First-principles data

Calculations on RbAuF4 (P4/mmm) with HSE03 yield a theoretical band gap of 0.0 eV.
With HSE06+D3, we obtain for C5H5BrIN (P2_1/m) a theoretical band gap of 3.1 eV.
Experimentally, unstrained Kr (solid) has a band gap of 11.6 eV (ionization to conduction band bottom). Calculations on Kr (P6_3/mmc) (-1% uniaxial strain along [1-100]) with TASK yield a theoretical band gap of 11.4 eV.
With PBEsol, we obtain for K6AsBi (P-6m2) (+0.5% biaxial strain in the (10-10) plane) (remark: doubtful: the gap is so narrow that the bands may be crossed or inverted) a theoretical band gap of 0.0 eV.
With DD-r2SCANH, we obtain for C4H6N2Se2Ge (Pmmn) a theoretical band gap of 6.0 eV.
With WC, we obtain for VCo4Ga3 (I4/mmm) a theoretical band gap of 0.0 eV.
Calculations on ordered Mg0.5Hg0.5S (Cm) (+2% biaxial strain in the (001) plane) with r2SCANh yield a theoretical band gap of 2.0 eV.
With r2SCAN, we obtain for SrPd3Au2 (P6/mmm) a theoretical band gap of 0.0 eV.
Calculations on Mn4Co8SnPb3 (Pm-3m) (-1.6% uniaxial strain along [001]) with r2SCAN yield a theoretical band gap of 0.0 eV.
Calculations on Bi2OSe2 (P4/nmm) (at 2 GPa) with rev-vdW-DF2 yield a theoretical band gap of 0.7 eV.
Calculations on CrN (I4/mmm) (-3% uniaxial strain along [100]) with HSE06 (remark: doubtful) yield a theoretical band gap of 0.8 eV.
With vdW-DF-cx, we obtain for Mo2CoNi2Si4 (P3m1) a theoretical band gap of 0.0 eV.
With HSE06, we obtain for Ir2RhAl4 (R-3m) a theoretical band gap of 0.0 eV.
With HSE06, we obtain for LaLuCu2O4 (P-3m1) a theoretical band gap of 4.0 eV.
Calculations on Ni5Au2Sn (I4/mmm) with HSE06 yield a theoretical band gap of 0.0 eV.
Calculations on RbLiRhF6 (P312) with AM05 yield a theoretical band gap of 0.0 eV.